First-principles data

crystal  symmetry  functional  density of states at the Fermi level [per eV per atom]
La3Bi2Sb  Immm  r2SCAN+rVV10  0.078
Y$_{2}$AgAu$_{4}$Ga$_{3}$  P-4m2, no. 115  DFT (r2SCAN)  0.48
TiZn$_{15}$  P-6m2, no. 187  DFT (r2SCAN)  0.31
Ni$_{5}$Rh$_{4}$Cu  C2/m, no. 12  DFT (r2SCAN)  1.05
Hf5Cu3  P4/mmm  DFT (r2SCAN)  0.65
MnPt$_{6}$Sb  P4/mmm, no. 123  DFT (r2SCAN)  0.48
Sc$_{8}$RhPt$_{2}$  C2/m, no. 12  DFT (r2SCAN)  0.82
Hf$_{2}$WZn  P4/mmm, no. 123  DFT (r2SCAN)  0.73
Ti$_{2}$CTe  R3m, no. 160  DFT (r2SCAN)  0.23
La$_{2}$Y$_{3}$Mg$_{2}$  Cmmm, no. 65  DFT (r2SCAN)  0.95
La$_{2}$ZnAl  Fm-3m, no. 225  DFT (r2SCAN)  0.97
ScBC  Immm  DFT (r2SCAN)  0.11